Calculated properties

Ba2CoGe (Cm)
functional: BEEF-vdW
electronic density of states near the Fermi level (within about 0.4 eV): 1.057 states/eV per atom
spin polarisation of the electronic states near the Fermi level: -10.59 %

delafossite CoO2Pd, pressurized to 5 GPa
functional: r2SCAN+rVV10
atomic volume: 9.9 Å³ per atom